1. low-density amorphous InGaZnO4 (5.24 g/cm³), Ga atom (neighbours O at 1.85, 1.88, 2.02 and 2.09 Å; H at 1.68 Å; nearest metal Zn at 3.13 Å; 1.68 Å from the defect) at an O vacancy holding one H (charge -1; as H on metal; the missing O was bonded to 1 In, 1 Ga and 1 Zn; nearest metals Zn at 1.5 Å, Ga at 1.9 Å, In at 2.2 Å, Zn at 2.7 Å and In at 3.1 Å): r2SCAN (remark: not checked against measurements; a learned potential made the glass; metals trap two of the electrons, and in HSE06 such forms are almost never as stable as charge +1; without the cell's charged background, about 0.2 eV higher per unit of positive charge; with the core hole its sign may differ) Ga 1s binding energy shift without final-state effects, relative to the Ga average in the defect-free film 0.14 eV, initial-state Ga 1s core-level shift (CLS) from the same atom's binding energy in the pristine structure -0.08 eV
2. In-Ga-O in the amorphous phase (In:Ga at. ratio 1:5), Ga atom (bonded to 5 O; 3.62 Å from the defect) at interstitial H (charge -1; as H on metal; nearest metals Ga at 1.5 Å, Ga at 2.5 Å, In at 2.5 Å, Ga at 3.0 Å and Ga at 3.2 Å): r2SCAN (remark: not checked against measurements; a learned potential made the glass; usually not the lowest form at this charge; includes a lasting rearrangement of the glass; without the cell's charged background, about 0.2 eV higher per unit of positive charge; with the core hole its sign may differ) Ga 1s binding energy shift without final-state effects, relative to the Ga average in the defect-free film -0.03 eV, initial-state Ga 1s core-level shift (CLS) from the same atom's binding energy in the pristine structure 0.01 eV
3. Ga2O3 in the amorphous state, Ga atom (bonded to 5 O; 3.80 Å from the defect) at an O vacancy (charge +2; the missing O was bonded to 3 Ga; nearest metals Ga at 2.3 Å, Ga at 2.4 Å, Ga at 2.7 Å, Ga at 3.0 Å and Ga at 3.3 Å): r2SCAN (remark: not checked against measurements; a learned potential made the glass; without the cell's charged background, about 0.2 eV higher per unit of positive charge; with the core hole its sign may differ) Ga 1s binding energy shift without final-state effects, relative to the Ga average in the defect-free film -0.15 eV, initial-state Ga 1s core-level shift (CLS) from the same atom's binding energy in the pristine structure -0.03 eV
4. amorphous 1:3:2 indium-gallium-zinc oxide, Ga atom (bonded to 4 O; 3.03 Å from the defect) at an O vacancy holding one H (charge -1; as H on metal; the missing O was bonded to 2 In and 1 Ga; nearest metals Ga at 1.8 Å, In at 1.8 Å, In at 2.0 Å, Ga at 3.2 Å and Ga at 3.2 Å): r2SCAN (remark: not checked against measurements; a learned potential made the glass; it may ionize in a larger cell; metals trap two of the electrons, and in HSE06 such forms are almost never as stable as charge +1; without the cell's charged background, about 0.2 eV higher per unit of positive charge; with the core hole its sign may differ) Ga 1s binding energy shift without final-state effects, relative to the Ga average in the defect-free film 0.03 eV, initial-state Ga 1s core-level shift (CLS) from the same atom's binding energy in the pristine structure -0.06 eV
5. In-Ga-O in the amorphous phase (In:Ga at. ratio 3:1), Ga atom (bonded to 5 O; 3.66 Å from the defect) at an O vacancy (charge +2; the missing O was bonded to 3 In; nearest metals In at 2.3 Å, In at 2.4 Å, In at 2.5 Å, In at 2.8 Å and Ga at 3.7 Å): r2SCAN (remark: not checked against measurements; a learned potential made the glass; without the cell's charged background, about 0.2 eV higher per unit of positive charge; with the core hole its sign may differ) Ga 1s binding energy shift without final-state effects, relative to the Ga average in the defect-free film -0.01 eV, initial-state Ga 1s core-level shift (CLS) from the same atom's binding energy in the pristine structure 0.08 eV